tetragonal ordered LaNiGe0.5Si0.5 [P4mm, #99]
functional: r²SCAN
cell length a: 4.210 Å
lattice parameter c: 6.955 Å

NbWAlC [P-3m1], Ge substituting for Al, 1 in 8
functional: r²SCAN
ΔE_sub: 0.67 eV

orthorhombic ordered PbS0.5Se0.5 [Fmmm, #69], (010) facet, 15.0 Å film
functional: HSE06
ionization energy: 4.70 eV

cubic NiCuAl2 [Fm-3m, #225], (110) facet, 6.2 Å film
functional: EAM (force field)
surface formation energy: 1.25 J/m^2